Simulation summary

1. Pb3CdSeTe3 (Pmmm): DFT (PBEsol) formation enthalpy -0.37 eV per atom
2. CSi9 (R3m): SCAN (remark: doubtful: it includes the strain energy of another functional's geometry) formation enthalpy 0.19 eV per atom
3. Mo2NbCN2 (P3m1): r2SCAN meta-GGA (remark: doubtful: it includes the strain energy of another functional's geometry) formation enthalpy -0.63 eV per atom
4. NdNiGe3 (Cmmm): DFT (PBE) formation enthalpy -0.60 eV per atom
5. YSc2As3 (P4/mmm): r2SCAN meta-GGA formation enthalpy -1.65 eV per atom
6. Ti4Al2CN (P-3m1): PET-MAD-S 1.6 (machine-learned potential) formation enthalpy -1.07 eV per atom
7. Ge2V2Te5 (P-3m1): rVV10 formation enthalpy -0.08 eV per atom
8. KThCuS3 (Cmcm): r2SCAN meta-GGA formation enthalpy -1.71 eV per atom